r²SCAN+rVV10 run on sphalerite ZnTe, excess electron self-trapped as a small polaron (remark: no self-trapped carrier was found) finished: E_trap = 0.00 eV
DFT-r2SCAN run on monoclinic CeErS3(1 0 0) [#11], outermost layer S, subsurface Er (out of ErS), S (out of ErS) and CeS finished: Δz of surface S (positive away from the slab center) = -0.28 Å
DFT-HSE06 run on rhombohedral BaNiF6(10-10) [#166], outermost layer F (out of 3 F), subsurface 2 F (out of 3 F) and BaNi, from the bulk band edges finished: ionization potential = 10.71 eV
DFT-r2SCAN run on Ba2Nb5O9 [P4/mmm], (100) surface, ending in Ba2NbO4 over Nb4O5 finished: work function φ = 1.21 eV
DFT-r2SCAN run on Pt2Al0.75In2.25 [#164], random substitutional alloy finished: formation energy per atom = -0.69 eV per atom
DFT-r2SCAN run on tetragonal ErMn4Al8(1 0 0) [#139], outermost layer Al, subsurface Al and 4 Mn finished: work function φ = 4.46 eV
r²SCAN with HSE06 band edges run on δ-BiB3O6, oxygen vacancy defect, site 4a: 0.21 0.31 0.54 finished: E(0/2+) - E_VBM = 3.54 eV, E_CBM - E(0/2+) = 1.83 eV, E(-/0) - E_VBM = 4.74 eV, E_CBM - E(-/0) = 0.64 eV, E(2-/-) - E_VBM = 4.81 eV, E_CBM - E(2-/-) = 0.56 eV
DFT-r2SCAN run on monoclinic Mg(BF4)F(1 1 0) [#15], outermost layer a half-occupied layer of F, subsurface B, a half-occupied layer of F and 2 F, from the bulk band edges finished: ionization potential = 10.95 eV